{"compound": "Au2HgGeS4", "space_group": "I-42m", "method": "PBEsol", "E_f [eV per atom]": -0.09}
{"compound": "LiLaCdSb2", "space_group": "Pmmm", "method": "AM05", "DOS near EF (about ±0.2 eV) [states/eV per atom]": 0.369, "GH [GPa]": 27.21, "polycrystalline Young's modulus (Hill) [GPa]": 69.68, "ν (Hill average)": 0.280, "longitudinal wave speed cL in a polycrystal [km/s]": 3.698, "polycrystalline shear wave velocity [km/s]": 2.043}
{"compound": "Al1 Ga4 In1 P6", "space_group": "#8", "method": "PET-OMat-S (machine-learned potential)", "E_f [eV per atom]": -0.41}
{"compound": "Ruddlesden–Popper Ba3Sn2O7", "method": "rigid-ion Morse (force field)", "bulk elastic modulus [GPa]": 117}